Computed values

When Si2Cl6 adsorbed on amorphous SiO<sub>2</sub> surface bearing 4.1 OH groups per nm² (1.45 nm² cell) is calculated with r2SCAN+rVV10 (remark: one patch of a glass that a learned potential made; the slab has a lower form), the μ<sub>cell</sub>(after adsorption) − μ<sub>cell</sub>(before adsorption), positive for the positive end outward is 0.04 e Å, the zero-point vibrational energy correction to E<sub>ads</sub> is 0.02 eV and the entropy of adsorption in the harmonic approximation at 250 °C and 1 bar is -174 J/(mol K). We ran r2SCAN+rVV10 on RuCp2 adsorbed on bare α-Al2O3(0001) (coverage 0.73 per nm², intact) (remark: not checked against measurements) and found that its electronic adsorption energy ΔE<sub>ads</sub>, exothermic negative is -1.36 eV. We ran transition-state theory on r2SCAN+rVV10 on the etch step *Ru + *F → RuF(g) (the Ru is an adatom, and takes F from the terrace) on Ru(0001) with 1.0×10¹⁴ F/cm² on its terrace (1.01 nm² cell) (remark: not checked against measurements; the products lie above the transition state; the saddle may be that of another motion) and found that its log10(k [s⁻¹]) of the activated step at 25 °C is 9.4, its log10(k [s⁻¹]) of the activated step at 250 °C is 10.9 and its log10(k [s⁻¹]) of the activated step at 600 °C is 11.6. We ran DFT (LDA) on NaCl-type Ga<sub>0.75</sub>Sc<sub>0.25</sub>N with Y substituting 8.33% of the cations (stress-free, one quasi-random Ga32Sc12Y4N48 cell) (remark: not checked against measurements) and found that its a-axis length is 4.322 Å. We ran DFT-PBEsol on titanium in an interstitial position in zinc blende gallium monoarsenide (in the lowest form on its migration path) (remark: the same calculation in r2SCAN missed its lab check) and found that its defect relaxation volume in charge state +1 at E<sub>F</sub> = E<sub>VBM</sub> is 11.8 Å^3 and its V<sub>rel</sub> (q = +1, E<sub>F</sub> = CBM) is 29.0 Å^3. We ran HSE06 on r2SCAN geometries on a Zn atom (bonded to 4 O; 3.20 Å from the defect) at an O vacancy holding one H (charge +1; as H on metal; the missing O was bonded to 2 In and 1 Zn; nearest metals In at 2.1 Å, In at 2.1 Å, Zn at 2.2 Å, In at 3.2 Å and Zn at 3.2 Å) in amorphous 5:1:3 indium-gallium-zinc oxide (remark: such values missed their lab check; a learned potential made the glass) and found that its ⁶⁷Zn quadrupole coupling C_Q (eQV_zz/h) is -17.2 MHz. When the second intermediate in the aqueous cleavage of the Si-Si bond of Si(SiH3)(CH3)(OH)-SiH3 (a cluster model of silicon with carbon) by HF2⁻ (3 further explicit waters, etchant at 1 mol/L, associative path; at this point: with the bond broken and a new group on the center) is calculated with ωB97M-V/SMD//B3LYP-D4, the q<sub>IAO</sub>(central Si) is 1.46 e, the leaving Si atom charge (IAO) is -0.24 e and the Wiberg bond order of the new Si–F bond is 0.60. We ran optB88-vdW//r2SCAN+rVV10 on the reaction O-H* + Si3H8 → O-SiH(SiH3)2* + H2 on a-Si<sub>2</sub>N<sub>2</sub>O (NH<sub>2</sub>: 1.7 nm⁻², OH: 3.4 nm⁻², NH: 3.4 nm⁻²) (1.18 nm² cell) (remark: r2SCAN+rVV10 missed its lab check on barriers; its edge-sharing tetrahedra may be unusually reactive; one patch of a glass that a learned potential made; the slab has a lower form) and found that its activation energy from the adsorbed state is 1.48 eV and its TS energy relative to separated reactants is 0.76 eV. When an O atom (neighbours Zn at 1.98 Å (which has 4 O), Zn at 2.03 Å (4 O), In at 2.15 Å (5 O), In at 2.28 Å (4 O); 2.82 Å from the defect) at an O vacancy (charge 0; the missing O was bonded to 2 In and 2 Zn; nearest metals In at 2.1 Å, Zn at 2.1 Å, Zn at 2.6 Å, In at 3.2 Å and In at 3.5 Å) in amorphous 4:2:3 indium-gallium-zinc oxide is calculated with DFT-r2SCAN (remark: such values missed their lab check; a learned potential made the glass; it may ionize in a larger cell; includes a lasting rearrangement of the glass), the C_Q(¹⁷O) is 2.99 MHz and the asymmetry η<sub>Q</sub> of the quadrupole coupling tensor is 0.70. When Ge–Ge bond rupture on OH⁻ attack in aqueous medium (germanium represented by the cluster GeH(GeH<sub>3</sub>)<sub>2</sub>–GeH<sub>3</sub>) (3 further explicit waters, etchant at 1 mol/L, direct path with no adduct) is calculated with ωB97M-V/SMD//B3LYP-D4 (remark: this method missed its lab check; the change with temperature is unreliable; ωB97M-V's barriers for Ge and SiGe are far above those from measured etch rates), the largest free energy barrier at 80 °C measured from the reactants or any preceding minimum is 125.5 kJ/mol and the per-bond log10 TST rate (rate in s⁻¹) for 1 M etchant at T = 80 °C is -5.7. We ran PBEsol on HSE06 geometries on a substitutional phosphorus impurity at the aluminum site in wurtzite aluminium nitride (P6<sub>3</sub>mc, #186) (charge +1, spin 1/2, about Cs symmetry, nucleus: N with 1 P at 1.75 Å and 3 Al at 1.93 to 1.96 Å, 1.75 Å from the atom with the most spin) (remark: this charge is never the stable one) and found that its isotropic hyperfine parameter A<sub>iso</sub> of ¹⁴N is 51.9 MHz, its ¹⁴N dipolar HFCC A<sub>dip</sub> (A∥ = A<sub>iso</sub> + 2A_dip) is 2.84 MHz, its ¹⁴N nuclear quadrupole coupling constant is 2.23 MHz and its integrated spin magnetization in the atom's Voronoi volume is 0.084 electrons. When a Zn atom (bonded to 4 O; 3.97 Å from the defect) at interstitial H (charge -1; as a hydroxyl; nearest metals Ga at 2.6 Å, Ga at 2.6 Å, Zn at 3.1 Å, Zn at 3.1 Å and Zn at 3.2 Å) in amorphous InGaZnO4 (cooled at 3 K/ps) is calculated with LAK on r2SCAN geometries (remark: such values missed their lab check; a learned potential made the glass; metals trap two of the electrons, and in HSE06 such forms are almost never as stable as charge +1; includes a lasting rearrangement of the glass), the ⁶⁷Zn quadrupole coupling C_Q (eQV_zz/h) is 29.7 MHz.